A neutral As vacancy in NiZnAs (space group F-43m) (24-atom cell, from the pure elements) was studied in r²SCAN, where its E_f equals 2.53 eV. A neutral Al vacancy in AlB6N7 (space group C2) (56-atom cell, from the pure elements) was studied in r2SCAN+D3(BJ), where its E_f equals 6.83 eV. Within GGA-PBEsol, a neutral aluminum monovacancy (VAl) (14-fold site) in tetragonal Ru3CoNi2Al6 (space group I4/mmm) (relative to the pure elements, supercell of 24 atoms) is found to have an E_f of 3.76 eV. Within optB86b-vdW, a neutral zinc monovacancy (VZn) in tetragonal CdZn2Se3 (space group I-4m2) (relative to the pure elements, supercell of 30 atoms) (remark: doubtful: it includes the strain energy of another functional's geometry) is found to have an E_f of 3.16 eV. Within SevenNet-0 (machine-learned potential), a neutral cesium monovacancy (VCs) in cubic Cs2NaTiF6 (space group Fm-3m) (relative to the pure elements, supercell of 30 atoms) is found to have an E_f of 1.46 eV. Within MACE-MPA-0 (machine-learned potential), a neutral Ga interstitial in Zr2GaN (space group P63/mmc) (32-atom cell, from the pure elements) is found to have an E_f of -0.29 eV. A neutral H vacancy in HInO2 (space group P213) (64-atom cell, from the pure elements) was studied in HSE, where its E_f equals 2.84 eV. Within GGA-PBEsol, a neutral platinum monovacancy (VPt) in orthorhombic Pt2CuAl (space group Pmmm) (relative to the pure elements, supercell of 32 atoms) is found to have an E_f of 2.08 eV. A neutral niobium monovacancy (VNb) in trigonal Hf3Ta2NbN6 (space group P3m1) (relative to the pure elements, supercell of 48 atoms) was studied in GGA-PBEsol, where its E_f equals 3.24 eV. Neutral germanium on the palladium site (GePd) in monoclinic Sc2Pd2Ge3 (space group P21/m) (relative to the pure elements, supercell of 28 atoms) was studied in GGA-PBEsol, where its E_f equals 1.79 eV. A neutral strontium monovacancy (VSr) in trigonal SrAu2AgZn2 (space group P-3m1) (relative to the pure elements, supercell of 36 atoms) was studied in GGA-PBEsol (remark: doubtful), where its E_f equals 3.49 eV. Within HSE, the neutral oxygen self-interstitial (O_i) in monoclinic CaZrTi2O7 (space group C2) (relative to the pure elements, supercell of 33 atoms) is found to have an E_f of 0.90 eV. A neutral Sn interstitial in SrMnSn (space group P4/nmm) (24-atom cell, from the pure elements) was studied in optPBE-vdW (remark: doubtful: it includes the strain energy of another functional's geometry), where its E_f equals 1.63 eV. Within LDA, a neutral aluminum monovacancy (VAl) (site 4 of 4) in trigonal In2Al4P5Sb (space group P3m1) (relative to the pure elements, supercell of 36 atoms) (remark: doubtful: it includes the strain energy of another functional's geometry) is found to have an E_f of 4.60 eV. Within MS0, neutral hydrogen at an interstitial site (H_i) in triclinic HfI4 (space group P-1) (30-atom supercell, Hf-rich conditions) (remark: doubtful: it includes the strain energy of another functional's geometry) is found to have an E_f of 1.87 eV. Within GGA-PBEsol, a neutral Si vacancy in MoSi (space group P4/nmm) (32-atom cell, Mo-rich) is found to have an E_f of 2.33 eV. A neutral selenium monovacancy (VSe) (site 1 of 2) in orthorhombic Pb4SSe3 (space group Imm2) (relative to the pure elements, supercell of 32 atoms) was studied in SevenNet-l3i5 (machine-learned potential), where its E_f equals 1.91 eV. A neutral N vacancy (site 4 of 6) in ScGa4AlN6 (space group P3m1) (36-atom cell, from the pure elements) was studied in PET-OMat-S (machine-learned potential), where its E_f equals 3.05 eV. A neutral rubidium monovacancy (VRb) in orthorhombic Rb2ZnPo2 (space group Ibam) (relative to the pure elements, supercell of 30 atoms) was studied in LDA (remark: doubtful: it includes the strain energy of another functional's geometry), where its E_f equals 2.72 eV. Within PET-OMAD-S (machine-learned potential), a neutral palladium monovacancy (VPd) (site 3 of 7) in orthorhombic Pd13Ag3 (space group Amm2) (32-atom supercell, Pd-rich conditions) is found to have an E_f of 1.53 eV. Within r²SCAN, a neutral Al vacancy (site 5 of 5) in In3Al5PAs7 (space group R3m) (48-atom cell, from the pure elements) is found to have an E_f of 4.50 eV. Neutral gold on the gallium site (AuGa) in tetragonal SrMg2AuGa (space group I4mm) (relative to the pure elements, supercell of 25 atoms) was studied in r2SCAN+D4, where its E_f equals -0.78 eV. A neutral Ge vacancy in Zr3Ti3Ge2P (space group P-62m) (27-atom cell, from the pure elements) was studied in HSE (remark: doubtful: it includes the strain energy of another functional's geometry), where its E_f equals 4.74 eV. Within LAK, the neutral oxygen self-interstitial (O_i) in cubic Hf3TiO8 (space group P-43m) (relative to the pure elements, supercell of 24 atoms) (remark: doubtful: it includes the strain energy of another functional's geometry) is found to have an E_f of 2.60 eV. A neutral aluminum monovacancy (VAl) (next to 6 Al, 1 Pt and 7 Rh) in orthorhombic Rh5PtAl6 (space group Cmmm) (relative to the pure elements, supercell of 36 atoms) was studied in LDA (remark: doubtful: it includes the strain energy of another functional's geometry), where its E_f equals 2.63 eV. Within HSE, neutral chromium on the antimony site (CrSb) in tetragonal CrPt6Sb (space group P4/mmm) (relative to the pure elements, supercell of 32 atoms) (remark: doubtful: it includes the strain energy of another functional's geometry) is found to have an E_f of -0.12 eV. A neutral Pd-on-Ti antisite (site 2 of 3) in Ti5Pd3 (space group P4/mmm) (32-atom cell, Ti-rich) was studied in PET-MAD-S 1.6 (machine-learned potential), where its E_f equals 1.20 eV. Within SOGGA11, the neutral aluminum self-interstitial (Al_i) in monoclinic Sr2In2Al (space group C2/m) (relative to the pure elements, supercell of 30 atoms) (remark: doubtful: it includes the strain energy of another functional's geometry) is found to have an E_f of 1.28 eV. A neutral F vacancy in PbCo2F6 (space group P-31m) (27-atom cell, from the pure elements) was studied in BLYP (remark: doubtful: it includes the strain energy of another functional's geometry), where its E_f equals 4.20 eV. Neutral niobium on the palladium site (NbPd) in tetragonal NbRhPtPd (space group I-4m2) (relative to the pure elements, supercell of 32 atoms) was studied in HSE (remark: doubtful: it includes the strain energy of another functional's geometry), where its E_f equals -0.17 eV. Within GGA-PBEsol, a neutral scandium monovacancy (VSc) (site 2 of 4) in orthorhombic YScN2 (space group Pmm2) (relative to the pure elements, supercell of 32 atoms) (remark: doubtful) is found to have an E_f of 9.23 eV. Within PET-OMat-S (machine-learned potential), a neutral selenium monovacancy (VSe) in monoclinic BeZn3SeTe3 (space group Cm) (relative to the pure elements, supercell of 32 atoms) is found to have an E_f of 3.32 eV.